First-principles data

Pd4Au5 (Immm), (001) surface, 11.9 Å film; r2SCAN+SOC; workfunction: 5.13 eV
triclinic Sn$_6$CGe$_5$ (P1), Si$_{Ge}$ (site 5 of 5), 1 in 10; r2SCAN meta-GGA; ΔE$_{sub}$: 0.20 eV
Ca$_2$AgAuAs$_2$, slab cut parallel to the (11$\bar{2}$0) plane, about 9 Å thick, with Cu for the outermost Ag; r2SCAN meta-GGA; valence band maximum below the vacuum level: 4.25 eV
Sr2Ga3Al5 (C222), Zn substituting for Al (site 2 of 4), 1 in 15; r2SCAN meta-GGA; ΔE$_{sub}$: -0.14 eV
Sr2Sn2SeS3 (Cm); r2SCAN meta-GGA; formation enthalpy: -1.45 eV/atom
cubic LiSr$_4$Bi$_3$O$_{12}$ (Im$\bar{3}$m); HSE06 hybrid DFT; electron effective mass m*: 0.35 m_0
YMoN3 (Pmc21); DFT-LDA; directional harmonic mean hole mass ⟨1/m$_h$*⟩⁻¹: 1.147 m_0
monoclinic Cu$_2$HgGeS$_3$Se (Cm), Te$_{Se}$, 1 in 4; r2SCAN meta-GGA; calculated widest band gap in the vicinity of the Fermi level: 0.219 eV; calculated HOMO-LUMO gap: 0.219 eV